DFT-r2SCAN gives SrAu<sub>2</sub>F<sub>8</sub> (I422) a Sr root mean square displacement (1D RMSD) at 298 K of 0.117 Å, an Au root mean square displacement (1D RMSD) at 298 K of 0.116 Å and a F root mean square displacement (1D RMSD) at 298 K of 0.155 Å.
DFT-r2SCAN predicts that Te<sub>2</sub>O<sub>5</sub> (P2<sub>1</sub>) has a Te root mean square displacement (1D RMSD) at 298 K of 0.071 Å and an O root mean square displacement (1D RMSD) at 298 K of 0.093 Å.
DFT-r2SCAN predicts that PbBi<sub>2</sub>CdO<sub>6</sub> (R3) has a Pb root mean square displacement (1D RMSD) at 298 K of 0.084 Å, a Bi root mean square displacement (1D RMSD) at 298 K of 0.096 Å, a Cd root mean square displacement (1D RMSD) at 298 K of 0.096 Å and an O root mean square displacement (1D RMSD) at 298 K of 0.106 Å.
DFT-r2SCAN gives Cu<sub>2</sub>HgSiSe<sub>3</sub>S (Cm) a Cu root mean square displacement (1D RMSD) at 298 K of 0.136 Å, a Hg root mean square displacement (1D RMSD) at 298 K of 0.150 Å, a Si root mean square displacement (1D RMSD) at 298 K of 0.090 Å, a Se root mean square displacement (1D RMSD) at 298 K of 0.102 Å and a S root mean square displacement (1D RMSD) at 298 K of 0.102 Å.